Simulation summary

## tantalum nickel boride TaNiB$_2$ [Pnma, No. 62]
DFT-PBE results
density: 11.26 g/cm3
cohesive energy of the solid: 6.99 eV per atom
total DOS at the Fermi energy: 0.23 per eV per atom
experiment: TaNiB2 (phase not stated): density 10.1 g/cm³